compound & case & functional & remark & result \\
\hline
gas-phase reaction Al(CH3)3 + Si(OH)(NH2)3 → Al(OSi(NH2)3)(CH3)2 + CH4 & second reactant: a molecular model of a silanol on nitride; surface modeled: silicon nitride & ωB97X-D3(BJ) & - & ΔS‡(298 K, 1 bar) relative to separated reactants on the singlet surface -182.2 J/(mol K); zero-point vibrational energy contribution to the enthalpy of activation from separated reactants along the singlet path -2.8 kJ mol⁻¹ \\
gas-phase reaction HfCpCl3 + SiH3NHSiH3 → Hf(N(SiH3)2)Cl3 + CpH & second reactant: a molecular model of an imide bridge; surface modeled: silicon nitride & ωB97X-D3(BJ) & another of the model's groups binds in the highest saddle, which may lie too low & ΔS‡(298 K, 1 bar) relative to separated reactants on the singlet surface -211.7 J/(mol K); zero-point vibrational energy contribution to the enthalpy of activation from separated reactants along the singlet path -8.5 kJ mol⁻¹ \\
reaction of TiBr₄ with SiH₄ to form Ti(SiH₃)Br₃ and HBr in the gas phase & - & ωB97X-D3(BJ) & - & ΔS‡(298 K, 1 bar) relative to separated reactants on the singlet surface -122.4 J/(mol K); zero-point vibrational energy contribution to the enthalpy of activation from separated reactants along the singlet path -2.9 kJ mol⁻¹ \\
gas-phase abstraction Ir(EtCp)(cod) + CH3 → Ir(cyclo[C(CHCH3)CHCHCHCH])(cod) + CH4 & cod: 1,5-cyclooctadiene & ωB97X-D3(BJ) & - & entropy change from separated reactants to the transition state on the doublet potential energy surface at 298 K and 1 bar -141.5 J/(mol K); ZPE contribution to ΔH‡ relative to the separated reactants on the doublet surface -3.0 kJ mol⁻¹ \\
gas-phase conversion of HfI₄ to Hf(CH₃O)I₃ via protonolysis by CH₃OH with release of HI & - & ωB97X-D3(BJ) & - & ΔS‡(298 K, 1 bar) relative to separated reactants on the singlet surface -146.7 J/(mol K); zero-point vibrational energy contribution to the enthalpy of activation from separated reactants along the singlet path -12.8 kJ mol⁻¹ \\
the gas-phase abstraction HfF4 + H → HfF3 + HF & - & ωB97X-D3(BJ) & - & entropy change from separated reactants to the transition state on the doublet potential energy surface at 298 K and 1 bar -78.7 J/(mol K); ZPE contribution to ΔH‡ relative to the separated reactants on the doublet surface 10.5 kJ mol⁻¹ \\
gas-phase reaction Ru(C6H6) + Si(OH)(NH2)3 → RuH(OSi(NH2)3)(C6H6) & second reactant: a molecular model of a silanol on nitride; surface modeled: silicon nitride & ωB97X-D3(BJ) (ωB97X-V for some structures) & another of the model's groups binds in the highest saddle, which may lie too low & ΔS‡(298 K, 1 bar) from separated reactants on the triplet surface -173.3 J/(mol K); ZPE correction to ΔH‡ (triplet surface, relative to separated reactants) -5.9 kJ mol⁻¹ \\
gas-phase abstraction Rh(C2H4)2(acac) + CH3 → Rh(CH3C(O)CHC(CH2)O)(C2H4)2 + CH4 & acac: acetylacetonate & ωB97X-D3(BJ) & - & entropy change from separated reactants to the transition state on the doublet potential energy surface at 298 K and 1 bar -121.6 J/(mol K); ZPE contribution to ΔH‡ relative to the separated reactants on the doublet surface -2.6 kJ mol⁻¹ \\
gas-phase ligand exchange WH2Cp2 + AlCl3 → WHCp2Cl + AlHCl2 & - & ωB97X-D3(BJ) & - & ΔS‡(298 K, 1 bar) relative to separated reactants on the singlet surface -175.3 J/(mol K); zero-point vibrational energy contribution to the enthalpy of activation from separated reactants along the singlet path 2.1 kJ mol⁻¹ \\
the gas-phase reaction Si(CH3)3(OCH3) + SiH(OSiH3)3 → Si(CH3)3(Si(OSiH3)3) + CH3OH & second reactant: a molecular model of a hydride; surface modeled: silica & ωB97X-D3(BJ) & - & ΔS‡(298 K, 1 bar) relative to separated reactants on the singlet surface -187.0 J/(mol K); zero-point vibrational energy contribution to the enthalpy of activation from separated reactants along the singlet path 5.2 kJ mol⁻¹ \\
protolytic ligand substitution of MoCl₄(g) with CH₃CH(CH₃)OH(g) that produces Mo(CH₃CH(CH₃)O)Cl₃(g) and releases HCl(g) & - & ωB97X-D3(BJ) & - & ΔS‡(298 K, 1 bar) from separated reactants on the triplet surface -171.3 J/(mol K); ZPE correction to ΔH‡ (triplet surface, relative to separated reactants) -9.8 kJ mol⁻¹ \\
the gas-phase oxidative addition Ir(acac)(CO)2 + NH3 → IrH(acac)(NH2)(CO)2 & acac: acetylacetonate & ωB97X-D3(BJ) & - & ΔS‡(298 K, 1 bar) relative to separated reactants on the singlet surface -117.4 J/(mol K); zero-point vibrational energy contribution to the enthalpy of activation from separated reactants along the singlet path -7.5 kJ mol⁻¹ \\